Simulation summary

Task: estimate the DFT-HSE06 result for a neutral As vacancy in Rh2AsBi [P21/c] (32-atom cell).
Answer: electronic density of states near the Fermi level (within about 0.4 eV) 0.403 states/eV per atom